compound; space group; case; functional; remark; result; measured
SrMnNiAs2; I-4m2; (100) surface, 4.0 Å film; LDA; -; "D(E) averaged from about 0.2 eV below to about 0.2 eV above EF 0.227 states/eV per atom; spin polarisation near the Fermi level 81.24 %; maximum local spin moment 3.256 μ_B"; -
TiPdGe (titanium palladium germanide); P-62m; -; mBEEF; -; formation energy -0.81 eV per atom; -
NO2Zr5; -; (110)-oriented film, ~10 Å thick, indexed on the ordered crystal's axes, outermost O replaced by Se; vdW-DF3-opt1; -; D(E) averaged from about 0.2 eV below to about 0.2 eV above EF 0.735 states/eV per atom; -
GeO4V; I4_1md; (1 1 0) face, 6.6-Å-thick slab; LDA+U; -; net magnetization 0.17 μB/atom; -
Mg7AlPt4 intermetallic; C2/m; small pair separation; r2SCAN; -; D(E) averaged from about 0.4 eV below to about 0.4 eV above EF 0.310 states/eV per atom; -
S2Si; P2_1/c; -; HSE06+D3(BJ); -; calculated Eg 4.12 eV; -
InScO3 (indium scandium oxide); R3m; (11-20) face, 5.1-Å-thick slab; LDA; -; EA 4.26 eV; -
HfTe (hafnium telluride); P-6m2; (11-20) face, 11.1-Å-thick slab; r2SCAN+SOC; -; vacuum work function 3.56 eV; -
Al2O5SSi2; Cm; -; r2SCAN; -; incompressibility 143 GPa; -
Sc2ZrZn; -; (110) film, about 9 Å thick (on the ordered crystal's own axes), with Al for the outermost Sc; r2SCAN; -; calculated Eg 0.00 eV; -
MnCo2Sn; P4/mmm; -; PBEsol; -; "elastic constant C13 164.5 GPa; elastic constant C33 246.6 GPa; elastic constant C44 133.1 GPa; maximum local spin moment 3.171 μ_B; Voigt-Reuss-Hill Poisson ratio ν_VRH 0.302"; MnCo2Sn (L2_1, Fm-3m): ordered moment = 4 μB (for Mn)
Ti2InN; P63/mmc; Pd substituting for In, 1 in 8; MACE-MPA-0 (machine-learned potential); -; substitution energy -0.77 eV; -
YNiAl5 intermetallic; P4/mmm; Sc atom occupying an Y lattice site, 1 of 4 replaced; PBEsol; -; substitution energy -0.04 eV; -
Hf4Ti3N7 (hafnium titanium nitride); R3m; C atom occupying a N lattice site (site 5 of 7), doped with 14.3% carbon; r2SCAN; doubtful; c lattice constant 53.20 Å; -
CoNiSnSb; Pmma; -; PBEsol; -; calculated Eg 0.00 eV; -
PtS4Se2Sn2; -; neutral vacancy on the Sn sublattice (next to 3 S and 3 Se) in a sheet, supercell of 27 atoms; SCAN+rVV10; doubtful; EA 5.34 eV; -
InGa5P6; Pmm2; -; PBEsol; -; formation energy -0.36 eV per atom; -
Ca2AgCu2 intermetallic; C2/c; (0 1 0) face, 8.4-Å-thick slab; HSE06; doubtful: it includes the strain energy of another functional's geometry; E_surf 0.76 J m⁻²; -
CuSn2As3 (copper tin arsenide); Cc; (0 1 0) face, 6.2-Å-thick slab; MACE-MPA-0 (machine-learned potential); -; E_surf 0.43 J m⁻²; -
InSnBr3 (indium tin bromide); R-3; -; r2SCAN; -; calculated Eg 2.10 eV; -
Mn2ZnGa intermetallic; Fm-3m; Ni atom occupying a Mn lattice site, 1 of 16 replaced; LDA; -; "D(E) averaged from about 0.4 eV below to about 0.4 eV above EF 0.758 states/eV per atom; spin polarisation near the Fermi level -51.15 %; total spin magnetic moment of the cell 32.9 μ_B; maximum local spin moment 2.417 μ_B"; -
TiVCoAl intermetallic; -; (110)-oriented film, t ≈ 8 Å, outermost Al atoms replaced with Ga; PBEsol; -; "D(E) averaged from about 0.2 eV below to about 0.2 eV above EF 0.867 states/eV per atom; spin polarisation near the Fermi level 27.42 %; maximum local spin moment 1.992 μ_B"; -
BaCaAu10; Pmmm; neutral Au vacancy (site 1 of 5), 24-atom cell; PBEsol; -; D(E) averaged from about 0.4 eV below to about 0.4 eV above EF 0.343 states/eV per atom; -
Cd2OS; P3m1; -; HSE12; -; "calculated largest eigenvalue gap in the neighborhood of the Fermi level 0.957 eV; calculated gap between the highest occupied and lowest unoccupied levels 0.957 eV"; -